{"compound": "InTaS2", "space_group": "P63/mmc", "system": "r2SCAN structure", "method": "LAK + Boltzmann transport with a constant mean free path", "remark": "not checked against measurements; without dispersion, so weakly bound layers or chains may lie too far apart", "transverse orbital magnetoresistance Δρ/ρ (averaged over three axes, with field times mean free path at 100 T nm) [%]": 1.4, "transverse orbital magnetoresistance Δρ/ρ (averaged over three axes, with field times mean free path at 1000 T nm) [%]": 29, "longitudinal orbital magnetoresistance Δρ/ρ (averaged over three axes, with field times mean free path at 100 T nm) [%]": 0.36, "longitudinal orbital magnetoresistance Δρ/ρ (averaged over three axes, with field times mean free path at 1000 T nm) [%]": 6.4}
{"compound": "interstitial F at the Σ5 (310)[001] symmetric tilt grain boundary in fluorite CoSi2", "system": "one solute atom per 0.89 nm²", "method": "PBEsol", "remark": "not checked against measurements; the fracture surfaces are metastable", "Rice-Wang change in the work of separation per solute atom (negative if embrittling) (solute at its most stable site on either fracture surface) [eV]": -2.25}
{"compound": "Sc₂MgGa₂", "space_group": "P4/mbm, tetragonal", "system": "r2SCAN-relaxed structure", "method": "r2SCAN", "mean Fermi velocity [×10⁵ m/s]": 4.00}
{"compound": "CH₃NCH₂* dissociation to CH₃NCH* + H* on the TiN(100) surface exposing both N and Ti", "method": "rev-vdW-DF2", "C-H distance in the transition state (breaking bond) [Å]": 1.83, "magnitude of the transition state's imaginary frequency (rigid slab) [cm-1]": 450, "net Bader charge on the adsorbate in the transition state [e]": -0.32, "zero-point correction to the forward barrier [eV]": -0.12}
{"compound": "polar orthorhombic HfO₂ with Ti substituting for 6.25% of the cations", "system": "(111) thin film, in-plane biaxial strain -3%, one Hf₃₀Ti₂O₆₄ quasirandom supercell, homogeneous ferroelectric switching along the polar/spacer layer-exchange path", "method": "r2SCAN+rVV10", "remark": "this method missed its lab check; real films switch at far lower fields", "intrinsic coercive field from the path's steepest slope (forward) [MV/cm]": 12.9, "intrinsic coercive field from the path's steepest slope (backward) [MV/cm]": 12.6}
{"compound": "tetragonal (P42/nmc) HfO2 with N on 1.56% of the anion sites and F on 1.56% of the anion sites", "system": "fully relaxed Hf₃₂O₆₂NF supercell", "method": "r2SCAN+rVV10", "density [g/cm³]": 10.576, "effective polar phonon frequency [cm-1]": 114}
{"compound": "a-InGaZnO (In:Ga:Zn = 1:3:2)", "system": "In atom (with a share of the trapped electrons; neighbours O at 2.21, 2.28 and 2.37 Å; nearest metal Zn at 3.04 Å; 4.13 Å from the defect) at interstitial H (charge -1; as a hydroxyl; nearest metals Ga at 2.4 Å, Zn at 2.6 Å, In at 3.0 Å, Ga at 3.1 Å and Zn at 3.3 Å)", "method": "r2SCAN", "remark": "not checked against measurements; a learned potential made the glass; metals trap two of the electrons, and in HSE06 such forms are almost never as stable as charge +1; includes a lasting rearrangement of the glass; without the cell's charged background, about 0.2 eV higher per unit of positive charge; with the core hole its sign may differ", "initial-state In 1s binding-energy shift (relative to its element's mean in the defect-free film) [eV]": 0.29, "initial-state In 1s binding-energy shift (relative to the same atom without the defect) [eV]": 0.52}
{"compound": "aqueous Si(OH)₃-OSi(OH)F₂ + OH⁻ reaction (Si–O cleavage, SiO₂ cluster model)", "system": "3 additional explicit water molecules, 1 M etchant, associative mechanism", "method": "ωB97M-V/SMD//B3LYP-D4", "remark": "this method missed its lab check", "gas-phase electronic part of the Gibbs energy barrier at 25 °C [kJ/mol]": 58.8, "continuum solvation part of the Gibbs energy barrier at 25 °C [kJ/mol]": 10.5, "zero-point part of the Gibbs energy barrier at 25 °C [kJ/mol]": -5.1, "thermal enthalpy part of the Gibbs energy barrier at 25 °C [kJ/mol]": -4.7, "entropic (-TΔS) part of the Gibbs energy barrier at 25 °C [kJ/mol]": 10.1}